First-principles data

hydroxylated wurtzite ZnO(0001), with 5.6 bridging OH per nm², Zn atom (in C2H5Zn; bonded to C, and to 2 O of the surface) of reacted ZnEt2 (split into C2H5Zn (on O) and C2H5 (on Zn)), coverage 0.92 per nm² / HSE06 ΔSCF on r2SCAN+rVV10 geometries (remark: its lab check passed, but had no case like this; the slab has an unscreened polarization field; the slab's own field lowers the top's lines by roughly 0.2 eV against the substrate's; its calibration, in a metal, may not carry over; other products may be lower) / core-level Zn 2p3/2 binding energy (from the vacuum level of the adsorbate-free surface, calibrated to one measured line) 1024.80 eV
bare zinc-blende ZnS(110), surface Zn atom (bonded to 3 S, and to N of the adsorbate; level with the adsorbate-free surface's top heavy atom) beside intact adsorbed SiMe3(NMe2), coverage 0.82 per nm² / PBEsol ΔSCF on r2SCAN+rVV10 geometries (remark: its lab check passed, but had no case like this; its calibration, in a metal, may not carry over) / core-level Zn 2p3/2 binding energy (from the vacuum level of the adsorbate-free surface, calibrated to one measured line) 1026.98 eV